Ru–CH3C(CH)CHC(CH2)CH3 bond cleavage in adsorbed Ru(CH3C(CH)CHC(CH2)CH3) on Ru(0001), with both fragments staying adsorbed was studied in harmonic transition-state theory on r²SCAN+rVV10//rev-vdW-DF2 (remark: the same calculation in rev-vdW-DF2 missed its lab check on barriers), where its log10 k_fwd (s⁻¹) at 200 °C equals 6.8, its log10 k_fwd (s⁻¹) at 300 °C equals 7.7, its log10 k_fwd (s⁻¹) at 400 °C equals 8.4 and its log10 of the reverse rate constant in s⁻¹ at 300 °C, per site at unit coverages equals 3.8.
HN(CH3)2* → N(CH3)2* + H* on Mo(111) was studied in harmonic transition-state theory on RPBE//rev-vdW-DF2, where its log10 k_fwd (s⁻¹) at 200 °C equals 6.4, its log10 k_fwd (s⁻¹) at 300 °C equals 7.5, its log10 k_fwd (s⁻¹) at 400 °C equals 8.4, its log10 of the reverse rate constant in s⁻¹ at 300 °C, per site at unit coverages equals 4.1 and its log10 of the fraction of gas-phase collisions with the surface that lead to reaction at 300 °C equals -4.0.